* clean AlAs(001)-c(4×4)β, reaction HCl(g) → Cl* + H* (dissociative adsorption) at the two atoms of one dimer (bare As and bare As), middle dimer in the block, 1.28 nm² in-plane cell: HSE06-D3(BJ)//r2SCAN+rVV10 (remark: its k-points omit Γ, so the gap may be too wide) computed initial band gap E$_g$ of the thin slab with its surface states 1.63 eV, energy of the slab's highest occupied state with respect to vacuum prior to reaction -5.55 eV, slab LUMO energy relative to vacuum before the reaction step -3.92 eV, computed E$_{gap}$ (thin slab, incl. surface states, TS) 1.45 eV, computed energy gap of the thin slab including surface states with the products bound to the surface 1.34 eV
* interfacial N at coincident Cu(111)/w-AlN(0001) (Al-terminated), most favorable segregation site, 1 solute per 0.72 nm², supercell with 13:9 surface cells, rotation angle 13.9°, in-plane strains in AlN of -2.2% and -2.2%: r2SCAN (remark: an idealized interface, with no sites tried inside the AlN) distance between the nitrogen solute and its closest copper neighbor 1.93 Å, distance between the nitrogen solute and its closest aluminum neighbor 2.02 Å, nearest N neighbour distance from the N solute 2.63 Å, Bader partial charge of the N impurity atom -1.80 e, nitrogen solute atomic volume from Voronoi analysis 8.7 Å³
* O-vacancy–2H complex near the interface of a SiO$_2$ overlayer on the polar Al$_{0.25}$Ga$_{0.75}$N faces, 1.0 Å inside a-SiO$_2$, from interface 1, the metal face (0001) of Al$_{0.25}$Ga$_{0.75}$N against SiO$_2$: HSE06 (remark: one site in one model; includes a wider rearrangement of the stack; not checked against measurements) passivation energy ΔE$_{pass}$ w.r.t. molecular H$_2$ at E$_F$ − E$_{VBM}$ = E$_g$/2 in Al$_{0.25}$Ga$_{0.75}$N (< 0 if exothermic) -1.15 eV
* vapor-phase conversion of RuOF$_4$ and Al(CH$_3$)$_2$Cl into RuOClF$_3$ and Al(CH$_3$)$_2$F by exchange of ligands: PW6B95-D3(BJ)//ωB97X-D3(BJ) (remark: not checked against measurements) ΔH$_{TS}$ (298 K, singlet, step 1 of 2, vs. separated reactants) -43.5 kJ mol⁻¹
* the reaction Ru(CH2CHCHCH2)(PhEt)* → Ru(CH2CHCCH2)(PhEt)* + H* on Ru(10-15) precovered with 5.9 NH per nm², 1.69 nm² cell, PhEt: ethylbenzene: harmonic transition-state theory on rev-vdW-DF2 (remark: this method missed its lab check on clean surfaces' barriers; the layer rearranges into a higher form than its reference, and a lower one may exist; the search may have missed a lower arrangement of the layer; may be too fast, as any rise to the separated fragments isn't counted) log10 of the forward rate constant in s⁻¹ at 200 °C -2.4, log10 of the forward rate constant in s⁻¹ at 300 °C 0.4, log10 of the forward rate constant in s⁻¹ at 400 °C 2.4, log10(reaction probability per collision from the gas) at 300 °C, site blocking by the layer ignored 0.0
* Si0.5Ge0.5(100), with OH on each dimer's Si and H on its Ge, on alternate sides of the row, reaction O-H* + Si2Cl6 → O-Si(SiCl3)Cl2* + HCl (first ligand exchange; SiCl3 = trichlorosilyl), 1.22 nm² cell: ωB97M-V//r2SCAN+rVV10 with a CCSD(T) cluster correction (remark: not checked against measurements; one random arrangement of the alloy) binding energy before reaction (negative if bound) -0.65 eV, energy of reaction between isolated reactants and isolated products -0.78 eV, E(adsorbed products) − E(separated reactants), before desorption -1.05 eV, energy cost of desorbing the gaseous product from the surface 0.27 eV
* amorphous In-Ga-Zn-O (In:Ga:Zn = 3:1:2), O atom (bonded to 1 Ga and 3 Zn; 2.94 Å from the defect) at an O vacancy with one H 3.6 Å away (charge -1; as H on metal; the missing O was bonded to 3 In and 1 Ga; the metals nearest to the vacant site are Zn at 1.5 Å, Ga at 1.6 Å, In at 2.5 Å, Zn at 2.8 Å and Zn at 3.5 Å): LAK on r2SCAN geometries (remark: such values missed their lab check; a learned potential made the glass; it may ionize in a larger cell; metals trap two of the electrons, and in HSE06 such forms are almost never as stable as charge +1) ¹⁷O C_Q -3.76 MHz
* hydroxylated monoclinic HfO2(-111), with 2.3 terminal OH and 2.3 bridging OH per nm², C atom (in C8H18HfO2; bonded to 3 H and C; one of 6 alike) of the adsorbed product of the step O-H* + O-Hf(OtBu)3* → (O)2Hf(OtBu)2* + tBuOH (earlier: Hf(OtBu)4 binds at O-H and loses OtBu as tBuOH), coverage 0.76 per nm²: r2SCAN ΔSCF on r2SCAN+rVV10 geometries (remark: not checked against measurements; the product may have lower forms) core-level C 1s binding-energy shift (relative to C bonded to 3 H and C in gaseous Hf(OtBu)4) -0.38 eV, initial-state part of the C 1s shift (relative to C bonded to 3 H and C in gaseous Hf(OtBu)4) 0.47 eV, final-state (screening) part of the C 1s shift (relative to C bonded to 3 H and C in gaseous Hf(OtBu)4) -0.85 eV
* SrF$_2$ (111) surface, reaction Sr* + 2 F* + HI(g) → Sr vacancy + SrFI(g) + HF(g) at a top Sr atom (originally bonded to 7 F), cell area 1.29 nm²: ωB97M-V//r2SCAN+rVV10 (remark: r2SCAN+rVV10 missed its lab check on which materials etch) overall reaction energy per atom removed 6.36 eV
* OH-terminated α-cristobalite SiO$_2$(101) bearing 4.9 single Si–OH groups per square nanometer, N atom (in C8H19MoN2S; bonded to C and Mo; one of 2 alike) of the adsorbed product of the step O-Mo(NtBu)2(NMe2)* + H2S → O-Mo(NtBu)2(SH)* + HNMe2 (earlier: Mo(NtBu)2(NMe2)2 binds at O-H and loses NMe2 as HNMe2), at a coverage of 0.61/nm²: r2SCAN ΔSCF on r2SCAN+rVV10 geometries (remark: its lab check passed, but had no case like this; the product may have lower forms) N 1s core-level binding energy (CLBE, from the surface's pre-adsorption vacuum level, aligned to one measured peak) 402.98 eV
* beta-Si$_3$N$_4$ (10-10) (clean surface), Al atom (in CH3Al; bonded to C, and to 3 N of the surface) of reacted AlMe3 (split into CH3Al (on N) and 2 × CH3 (on Si)), at a coverage of 0.76/nm²: r2SCAN ΔSCF on r2SCAN+rVV10 geometries (remark: not checked against measurements; other products may be lower) Al 2p3/2 core-level shift vs. Al bonded to 3 C in gas-phase Al(CH3)3 0.27 eV, initial-state term of the Al 2p3/2 BE shift, ref. Al bonded to 3 C in gaseous AlMe3 1.76 eV, core-hole screening contribution to the Al 2p3/2 BE shift, referenced to Al bonded to 3 C in gaseous Al(CH3)3 -1.49 eV
* clean AlSb (110) facet, reaction As4(g) → As4* (adsorption of a growth species), surface supercell of 1.61 nm²: RPBE//r2SCAN+rVV10 (remark: not checked against measurements) E$_{ad}$ (< 0 for a bound adsorbate) -0.02 eV
* amorphous In-Ga-Zn-O (In:Ga:Zn = 2:1:2), O atom (bonded to 2 In, 1 Ga and 1 Zn; 3.40 Å from the defect) at interstitial H (charge -1; as a hydroxyl; nearest metals In at 2.6 Å, Zn at 2.6 Å, Zn at 2.6 Å, In at 2.7 Å and In at 2.8 Å): r2SCAN (remark: not checked against measurements; a learned potential made the glass; it may ionize in a larger cell; metals trap two of the electrons, and in HSE06 such forms are almost never as stable as charge +1; without the cell's charged background, about 0.2 eV higher per unit of positive charge; with the core hole its sign may differ) initial-state O 1s binding energy relative to the average for oxygen in the defect-free film 0.70 eV, O 1s BE shift (initial state only, same atom, defective minus pristine) 0.02 eV
* clean (10-10) surface of AlN, surface Al atom (bonded to 3 N, and to Co of the adsorbate; 0.1 Å above the adsorbate-free surface's top heavy atom) beside reacted dicobalt hexacarbonyl tert-butylacetylene (rearranged), at a coverage of 0.59/nm²: r2SCAN ΔSCF on r2SCAN+rVV10 geometries (remark: its lab check passed, but had no case like this; its calibration, in a metal, may not carry over; other products may be lower) Al 2p3/2 core-level binding energy (CLBE, from the surface's pre-adsorption vacuum level, aligned to one measured peak) 78.54 eV
* SiH$_2$I$_2$(a) → SiHI$_2$(a) + H(a) on Si-terminated Mo$_3$Si(110) predosed to a coverage of 17.0 O atoms/nm², A = 1.35 nm²: r2SCAN+rVV10//rev-vdW-DF2 (remark: the same calculation in rev-vdW-DF2 missed its lab check on clean surfaces' barriers; the layer has a lower arrangement that the search missed; the barrier may be too high, as the path starts above the reactants' lowest state; the saddle has no imaginary mode on a rigid slab; the surface itself rearranges; counts from the reactant's rearranged layer; the top may be too high, as its layer is in a higher form than the reactant's; the search may have missed a lower arrangement of the layer; may include a further rebuilding of the surface; any barrier to entering the layer is left out; the saddle is mainly another motion than the bond's breaking) apparent activation barrier, referenced to the gas-phase reactant -0.29 eV
* hexagonal wurtzite ZnO(0001) surface hydroxylated with 5.6 bridge-bonded OH per nm², reaction O-H* + InCp → O-In* + CpH (first ligand exchange), surface supercell of 1.08 nm²: rev-vdW-DF2//r2SCAN+rVV10 (remark: r2SCAN+rVV10 missed its lab check on barriers; the polar slab has an unscreened field) activation barrier from the adsorbed state 1.01 eV, energy of the transition state above the separated reactants -0.12 eV, activation energy of the reverse reaction starting from the adsorbed products 0.27 eV, energetic span of the reaction path, desorption included (largest rise from any state to a later one) 1.10 eV
* bare α-Al2O3(0001), reaction SiH4 → SiH3* + H* (dissociative adsorption), simulation cell of area 1.37 nm²: r2SCAN+rVV10 (remark: this method missed its lab check on barriers; other bonds change too) E$_a$ (from the adsorbed state) 0.29 eV, ΔE$_{TS}$ (vs. separated reactants) -0.26 eV, reverse barrier height 1.87 eV
* a-InGaO (In:Ga = 1:5), In atom (bonded to 6 O; 2.56 Å from the defect) at interstitial H (charge -1; as a hydroxyl; nearest metals Ga at 2.2 Å, In at 2.6 Å, Ga at 2.8 Å, Ga at 2.8 Å and Ga at 3.1 Å): HSE06 on r2SCAN geometries (remark: such values missed their lab check, which had only other elements; a learned potential made the glass; metals trap two of the electrons, and in HSE06 such forms are almost never as stable as charge +1; includes a lasting rearrangement of the glass; the sign means little, as η is near 1) C_Q (e²qQ/h) of ¹¹⁵In 117 MHz
* a-InGaO (In:Ga = 3:1), O atom (bonded to 2 In and 1 Ga; 2.80 Å from the defect) at an O vacancy holding two H (charge +2; as one H on metal and a hydroxyl; the missing O was bonded to 2 In and 2 Ga; nearest metals Ga at 1.8 Å, In at 2.4 Å, Ga at 2.4 Å, In at 2.4 Å and Ga at 3.4 Å): LAK on r2SCAN geometries (remark: such values missed their lab check; a learned potential made the glass) ¹⁷O C_Q 4.47 MHz
* amorphous In-Ga-Zn-O (In:Ga:Zn = 1:4:1), Zn atom (bonded to 4 O; 2.41 Å from the defect) at interstitial H (charge -1; as a hydroxyl; nearest metals Ga at 2.4 Å, Zn at 2.4 Å, Ga at 2.5 Å, Ga at 2.5 Å and In at 2.8 Å): LAK on r2SCAN geometries (remark: such values missed their lab check; a learned potential made the glass; metals trap two of the electrons, and in HSE06 such forms are almost never as stable as charge +1; the sign means little, as η is near 1) ⁶⁷Zn NMR quadrupolar coupling parameter C_Q -8.3 MHz
* pre-reaction complex for the gas-phase abstraction reaction RhH(PF$_3$)$_4$ + Cl → Rh(PF$_3$)$_4$ + HCl, total electron spin 1/2: r2SCAN-D4//ωB97X-D3(BJ) (remark: not checked against measurements) H − H(separated reactants) at 298 K -131.6 kJ mol⁻¹
* gas-phase CuI + CH$_3$CH$_2$I → Cu(C$_2$H$_5$)I$_2$ oxidative addition transition state, triplet pathway: ωB97X-D3(BJ) imaginary-mode wavenumber (magnitude) 306 cm^-1, I···I separation in the additional bonding interaction between the two reactants 3.61 Å, Mayer bond order for the extra I-I bond linking the two reactants 0.13, overall charge on the first reactant's atoms by Hirshfeld (stockholder) partitioning -0.05 e, summed atomic spin populations Σρ_spin of the reactant 1 fragment 1.34
* O-deficient site (V_O) with added H close to the a-ZrO$_2$/a-Al$_2$O$_3$ interface, d$_{int}$ = 0.6 Å (in a-ZrO$_2$, from interface #1): r2SCAN (remark: one site in one model; a lower structure may be missing; the passivant doesn't stay bonded at the defect; a nearby site is lower; a lower state of another sort isn't counted; includes a wider rearrangement of the stack; its depth differs with its charge; not checked against measurements) passivation energy with respect to molecular H$_2$ for E$_F$ at midgap of amorphous ZrO$_2$ (exothermic < 0) 0.03 eV
* Ta$_2$N [#162], iridium interstitial: r2SCAN partial charge on iridium from Bader analysis -1.42 e, Ir site moment, m(Ir) 0 μB, relaxation volume 18.9 Å³, minimum Ir-Ta distance 2.42 Å, minimum Ir-N distance 2.64 Å